crystal & case & functional & remark & energy of the +1/0 transition level relative to the valence-band edge of In$_{0.5}$Ga$_{0.5}$As [eV] \\
\hline
near-interfacial O vacancy in the Al$_2$O$_3$/In$_{0.5}$Ga$_{0.5}$As(001) heterostructure (As-terminated substrate) & 1.3 Å into the amorphous Al2O3 from interface 2, the lower As-terminated (001) face of In0.5Ga0.5As against Al2O3, at a site bonded to 3 Al & TASK & one site in one model; one charge is only metastable; includes a wider rearrangement of the stack; not converged with the cell's size; the same calculation in HSE06 missed its lab check & -0.61 \\